Simulation summary

HSE06+D3 gives α-perfluoromethane (C2/c) (P = 3 GPa) a longest F–neighbour distance in the first coordination sphere of 1.323 Å and a volume strain εV of -19.07 %.
DFT-PBEsol predicts that NiPtO₃ (R-3) (remark: doubtful) has an electron effective mass of 2.74 m0.
DFT-PBEsol gives ScZr₅ (Cm) a density of electronic states g(E) within roughly 0.2 eV on either side of the Fermi level of 0.779 states/eV per atom, a GH of 43.86 GPa, a VRH-averaged elastic modulus E of 113.5 GPa, a Hill-averaged Poisson ratio of 0.294, a longitudinal wave velocity of the polycrystalline aggregate of 4.938 km s⁻¹ and a polycrystalline transverse sound velocity of 2.667 km s⁻¹.
MS1 predicts that Ba₂HfGeO₆ (P4/mmm) has a harmonic average of the effective mass of holes over crystal directions of 1.416 m0 and a median energy of optical excitations of 9.468 eV.
DFT-r2SCAN predicts that SrCd4O5 (C2/m) (remark: doubtful: it includes the strain energy of another functional's geometry) has an enthalpy of formation of -1.58 eV atom⁻¹.
DFT-HSE06 predicts that TiFe6Ge4Si2 (P6/mmm) has a theoretical band-gap energy of 0.00 eV.
vdW-DF3-opt2 predicts that LiPdAu₃C₆N₆ (P312) (remark: doubtful: it includes the strain energy of another functional's geometry) has an enthalpy of formation of 0.36 eV atom⁻¹.
PET-OMat-S (machine-learned potential) gives Hf₂CrSi₂ (C2/m) a cell volume per atom of 16.3 A^3/atom.